First-principles data

According to BLYP, Co3GaGe2 (P6/mmm, no. 191) has a mean density of states in a window of roughly ±0.2 eV centred on EF of 0.857 states/eV per atom, a spin polarization near the Fermi level of -30.48 % and a largest local magnetic moment (spin contribution) of 0.164 μ_B.

According to MS2, TaW2CN2 (P3m1, no. 156) has a mean density of states in a window of roughly ±0.2 eV centred on EF of 0.331 states/eV per atom.

At the SCAN+rVV10 level, K2Cd (P6/mmm, no. 191) (fixed K2Ag cell) (remark: doubtful) shows a mean density of states in a window of roughly ±0.2 eV centred on EF of 0.772 states/eV per atom and a ⟨vF⟩ of 4.886 10⁵ m/s.

At the DFT-r2SCAN level, VS (F-43m) shows a mean density of states in a window of roughly ±0.2 eV centred on EF of 0.412 states/eV per atom, a ⟨vF⟩ of 4.800 10⁵ m/s, a spin polarization near the Fermi level of -26.05 % and a largest local magnetic moment (spin contribution) of 2.174 μ_B.

According to DFT-HSE06, Pd3InSn2 (P-6m2, no. 187) (external pressure of 4 GPa) has a mean density of states in a window of roughly ±0.2 eV centred on EF of 0.293 states/eV per atom.

According to DFT-PBEsol, CSi4 (Imm2, no. 44) (biaxial ε∥ = +1.5%, (001) plane) (remark: doubtful: the k-mesh, or the interpolation on it, may be too coarse) has a mean density of states in a window of roughly ±0.2 eV centred on EF of 0.052 states/eV per atom.

According to DFT-PBEsol, MoIrCo (P2_1/m, no. 11) has a mean density of states in a window of roughly ±0.2 eV centred on EF of 0.887 states/eV per atom, a Voigt–Reuss–Hill shear modulus of 152.7 GPa, a Young's modulus E in the Hill approximation of 395.2 GPa, a Poisson's ratio (Hill) of 0.294, a longitudinal wave speed cL in a polycrystal of 5.967 km/s and an isotropic aggregate VS of 3.224 km/s.

According to revTPSS, ordered Hf0.5Ti2.5Sn2 (P4/m, no. 83) (biaxial ε∥ = -0.75%, (001) plane) has a mean density of states in a window of roughly ±0.2 eV centred on EF of 0.902 states/eV per atom.

At the DFT-r2SCAN level, AgZn5 (Cmmm) shows a mean density of states in a window of roughly ±0.2 eV centred on EF of 0.274 states/eV per atom.

According to r2SCAN+D3(BJ), Ag2SnSbSe4 (P2/m) (-3.6% biaxial strain in the (001) plane, other dimensions held) has a mean density of states in a window of roughly ±0.2 eV centred on EF of 0.186 states/eV per atom.

According to LAK, PtAgCuAl (Pmmm, no. 47) has a mean density of states in a window of roughly ±0.2 eV centred on EF of 0.340 states/eV per atom and a ⟨vF⟩ of 7.739 10⁵ m/s.

According to DFT (LDA), Ru3Al2B2 (Cmmm, no. 65) has a mean density of states in a window of roughly ±0.2 eV centred on EF of 0.410 states/eV per atom.

At the HISS level, ordered SrCuSi0.5Ge1.5 (Amm2, no. 38) shows a mean density of states in a window of roughly ±0.2 eV centred on EF of 0.261 states/eV per atom.

At the rev-vdW-DF2 level, Ni3Ga2Se2 (R-3m) shows a mean density of states in a window of roughly ±0.2 eV centred on EF of 0.532 states/eV per atom.

According to DFT-r2SCAN, MoNbCo2Si4 (P-4m2, no. 115) has a mean density of states in a window of roughly ±0.2 eV centred on EF of 0.840 states/eV per atom.

At the DFT-PBEsol level, USbBi (P4/nmm, no. 129) shows a mean density of states in a window of roughly ±0.2 eV centred on EF of 2.674 states/eV per atom, a spin polarization near the Fermi level of 85.55 % and a largest local magnetic moment (spin contribution) of 1.949 μ_B.

According to r2SCAN+rVV10, MoZr2Se3Te3 (P3m1, no. 156) has a mean density of states in a window of roughly ±0.2 eV centred on EF of 0.384 states/eV per atom.

According to DFT-r2SCAN, GdO2 (P4_2/mnm, no. 136) has a mean density of states in a window of roughly ±0.2 eV centred on EF of 0.844 states/eV per atom, a spin polarization near the Fermi level of 100 %, a largest local magnetic moment (spin contribution) of 6.798 μ_B and an energy per atom referenced to the C2/m structure of 434.3 meV per atom.

At the vdW-DF-C09 level, TaMnNi5Rh (Pmmm, no. 47) (uniaxial strain ε = -0.8% along [010]) shows a mean density of states in a window of roughly ±0.2 eV centred on EF of 0.814 states/eV per atom, a spin polarization near the Fermi level of 2.98 % and a largest local magnetic moment (spin contribution) of 3.275 μ_B.

At the DFT-r2SCAN level, Al3CdBi (P2_1/m, no. 11) shows a mean density of states in a window of roughly ±0.2 eV centred on EF of 0.403 states/eV per atom.

At the DFT-HSE06 level, Ta2Nb4FeIr (Pm) shows a mean density of states in a window of roughly ±0.2 eV centred on EF of 0.372 states/eV per atom.

According to DFT-PBEsol, Ta3B4 (Immm) has a mean density of states in a window of roughly ±0.2 eV centred on EF of 0.260 states/eV per atom.

At the r2SCAN+rVV10 level, tantalum (Ta) (R-3m, no. 166) shows a mean density of states in a window of roughly ±0.2 eV centred on EF of 1.259 states/eV per atom and a ⟨vF⟩ of 3.857 10⁵ m/s.

At the vdW-DF level, NbMo (C2/m, no. 12) shows a mean density of states in a window of roughly ±0.2 eV centred on EF of 0.682 states/eV per atom.

At the rVV10 level, NbZrSTe3 (P3m1) shows a mean density of states in a window of roughly ±0.2 eV centred on EF of 0.766 states/eV per atom.

At the SCAN+rVV10 level, Ni7Sn (P-6m2, no. 187) (biaxial ε∥ = -2.4%, (0001) plane) shows a mean density of states in a window of roughly ±0.2 eV centred on EF of 0.898 states/eV per atom, a spin polarization near the Fermi level of -57.76 % and a largest local magnetic moment (spin contribution) of 0.773 μ_B.

According to DFT-PBEsol, La2FeCuGe2 (P-6m2, no. 187) has a mean density of states in a window of roughly ±0.2 eV centred on EF of 0.717 states/eV per atom, a spin polarization near the Fermi level of -54.20 % and a largest local magnetic moment (spin contribution) of 2.235 μ_B.

At the DFT (LDA) level, WAu4 (R-3m, no. 166) shows a mean density of states in a window of roughly ±0.2 eV centred on EF of 0.515 states/eV per atom.

According to DFT-PBEsol, PtCo2Cu2Al5 (C2/m, no. 12) has a mean density of states in a window of roughly ±0.2 eV centred on EF of 0.381 states/eV per atom.

According to WC, RuCoNiSi6 (Imm2) (at 9 GPa) has a mean density of states in a window of roughly ±0.2 eV centred on EF of 0.315 states/eV per atom.

According to DFT (LDA), Nb3Cr2Mo3 (Immm, no. 71) (fixed Nb3W2Mo3 cell) has a mean density of states in a window of roughly ±0.2 eV centred on EF of 0.613 states/eV per atom.

At the DFT-PBEsol level, Y2CuZn4Ga3 (P-4m2) (+2% biaxial strain in the (100) plane) shows a mean density of states in a window of roughly ±0.2 eV centred on EF of 0.382 states/eV per atom, a strain energy of 6.815 meV per atom and a mean in-plane stress (negative in compression) of 2.890 GPa.